1. the aqueous cleavage of the Si-Si bond of Si(SiH3)(OH)2-SiH3 (a cluster model of silicon) by water, 6 further explicit waters, in pure water, associative path: LC-ωPBE-D3(BJ)/SMD//B3LYP-D4 (remark: this method missed its lab check; in ωB97M-V/SMD it lies below a neighboring minimum, so is no barrier from that side) G_rel of the Si–O bond-forming, H-transfer transition state TS1 (25 °C, zero at separated reactants) 69.5 kJ/mol